Computed values

| formula | symmetry | case | method | remark | M_tot per cell [μB] | largest local magnetic moment (spin contribution) [μB] |
|---|---|---|---|---|---|---|
| elpasolite Cs2NaYF6 | - | S_{F} defect, 8.33% S doping | LDA | - | 1 | 0.516 |
| GaS | - | As_{S} defect in a sheet, biaxial strain ε∥ = +1.2%, As doping level 25% | PBE | doubtful: the moment doesn't fit the electron count, so bands are partly filled on this k-mesh | 0.647 | 0.092 |
| AlVO4 | I-4m2 | Zn substituting for Al, 1 in 5 | PBE | - | 1 | 0.141 |
| Ba2LaTaO6 | Pm, no. 6 | La_{Ba}⁰ defect, supercell of 30 atoms | r²SCAN | - | 1 | 0.056 |
| MoSe2 | - | P_{Se} defect in a sheet, 12.5% P doping | PBE | doubtful: the moment doesn't fit the electron count, so bands are partly filled on this k-mesh | 0.649 | 0.160 |
| Ge2SiN4 | I-42d, no. 122 | In_{Ge} defect, 1/8 substitution | PBEsol | - | 1 | 0.101 |
| Al2PAs | R3m | neutral P vacancy, under +1.2% of biaxial strain in the (0001) plane ({111} on the underlying cubic axes), 28-atom cell | PBEsol | - | 1 | 0.056 |
| Mg3MnO4 | Pm-3m | Cr substituting for Mn, 1 in 4 | PBEsol | - | 1.042 | 4.248 |
| Na2Sr2CS | P-6 | Br substituting for S (site 2 of 3), 1 in 6 | PBE+D3(BJ) | doubtful: the moment doesn't fit the electron count, so bands are partly filled on this k-mesh | 0.555 | 0.038 |
| Al6PAs2Sb3 | P3m1, no. 156 | Si_{Sb} defect (site 3 of 3), 1/12 substitution | PBE | doubtful: the moment doesn't fit the electron count, so bands are partly filled on this k-mesh | 0.556 | 0.028 |
| ordered Mg0.75Cd0.25F2 | P2/m, no. 10 | Va_{F}⁰ defect (site 3 of 4), supercell of 24 atoms | PBEsol | doubtful | 0.123 | 0.019 |
| Li2TaNbO6 | R3 | neutral Li-on-Nb antisite, 40-atom cell | PBE | doubtful: the run may have ended in a false, metastable or unconverged electronic or spin state | 0.003 | 0.000 |
| PbSnSTe | R3m, no. 160 | Ga_{Pb} defect, 25% Ga doping | revTPSS | doubtful: the moment doesn't fit the electron count, so bands are partly filled on this k-mesh | 0.545 | 0.128 |
| AgInFe4O8 | I-4m2, no. 119 | O_{i}⁰ defect, supercell of 28 atoms | PBEsol | doubtful | 0.398 | 3.745 |
| ε-GaTe | P-6m2 | Ge substituting for Ga (site 1 of 2), 1 in 16 | PBE+D3(BJ) | doubtful: the moment doesn't fit the electron count, so bands are partly filled on this k-mesh | 0.712 | 0.061 |
| Li2CuVS4 | P-42m | Mo substituting for V, 1 in 4 | PBEsol | - | 0.998 | 0.521 |
| GeSi9 | Cm | neutral Si vacancy (site 7 of 9), 30-atom cell | PBE | doubtful | 0.367 | 0.035 |
| W2Se3Te | P3m1 | P substituting for Te, 25% P | HSE06 | doubtful | 0.500 | 0.105 |
| thenardite (Na2SO4) | Fddd | Pt substituting for Na, 1 in 8 | MS2 | - | 1 | 0.764 |
| Li3Cl2Br | C2/m, no. 12 | Se_{Br} defect, 1/5 substitution | r²SCAN | - | 1 | 0.471 |
| 6H-SiC | P63mc | P substituting for C (site 1 of 3), 1 in 24 | PBE | doubtful | 0.368 | 0.051 |
| antifluorite Mg2Ge | Fm-3m | neutral B interstitial, 24-atom cell | AM05 | doubtful | 0.004 | 0.002 |
| GaP | - | Va_{P}⁰ defect, supercell of 32 atoms | PBE+D3(BJ) | doubtful | 0.000 | 0.000 |
| orthorhombic tridymite (SiO2) | C222_1, no. 20 | Va_{Si}⁰ defect, supercell of 36 atoms | r2SCAN+rVV10 | - | 4 | 0.757 |